According to r2SCAN+rVV10, a gain peak (mostly the antisymmetric Ge-H stretch of GeH3 bonded to Ge) in the infrared difference spectrum (after less before, reacting groups only, field normal to the surface, 20 cm-1 line width) of the step GeH4(g) → GeH3* + H* (at neighbouring atoms of two dimers in one row (bare Ge and bare Ge)) on silicon (001) (clean, 2x1 reconstruction) (cell area 2.4 nm²) (remark: not checked against measurements; this method's intensities are noisy on Si and Ge, and weak ones by twofold or more; the product may have lower forms) has an IR intensity gained per cell (single-line equivalent at equal height) of 9.3 km/mol. According to r2SCAN+rVV10, a gain peak (mostly the O-H stretch of weakly hydrogen-bonded OH bonded to Si) in the infrared difference spectrum (after less before, reacting groups only, field normal to the surface, 20 cm-1 line width) of the step O-H* + SiMe2(NMe2)2 → O-SiMe(NMe2)2* + CH4 on SiO<sub>2</sub>(101) (α-cristobalite, 4.9 single silanols/nm²) (cell area 1.6 nm²) (remark: not checked against measurements; the product may have lower forms) has an IR intensity gained per cell (single-line equivalent at equal height) of 10 km/mol.